Crystal; System; Method; Result
indium monoselenide; 2D form, two layers, turned 180°, Se over Se; PBE+D3; adhesion energy between the two layers 0.179 J/m2
indium(III) sulfide; 2D form, two layers, parallel, S over a deeper S; HSEsol; calculated minimum direct band gap 1.842 eV